Ba2SrSi6 [C2/m]
functional: DFT-PBEsol
lowest optical-branch frequency at the BZ center (negative for an imaginary mode): 79.13 1/cm